orthorhombic Al3NPAs (Imm2, No. 44) (-2% (001) biaxial strain) was studied in r2SCAN, where its a-axis lattice constant equals 3.604 Å, its lattice constant b equals 3.607 Å, its unit cell dimension c equals 15.49 Å, its ρ equals 3.313 g/cc, its mean NN distance equals 2.169 Å and its shortest N–neighbor distance in the first coordination shell equals 2.010 Å.
LiY2AuO2Te2 (P-4m2) was studied in HSE06, where its a-axis lattice constant equals 4.028 Å, its unit cell dimension c equals 9.710 Å, its ρ equals 7.050 g/cc, its mean NN distance equals 2.533 Å, its shortest Li–neighbor distance in the first coordination shell equals 2.800 Å and its longest Li–X distance (X = first-shell neighbor) equals 2.848 Å.